DFT results

LiAlTi2O6 (Pmm2), on the lattice of LiAlZr2O6 | DFT (PBE) (remark: doubtful: the cells may differ in a second way, such as a distortion that only some of them made, so their differences needn't come from the stated change) | mean electron mass: 2.30 electron masses
Cd5SeTe4 (R3m) | DFT (PBEsol) | mean electron mass: 0.05 electron masses
ordered Sn0.5Ge0.5O2 (No. 150), under 1 GPa | DFT (r2SCAN) | mean electron mass: 0.43 electron masses
MgGa2GeN4 (No. 82) | PBE+D3(BJ) | mean electron mass: 0.18 electron masses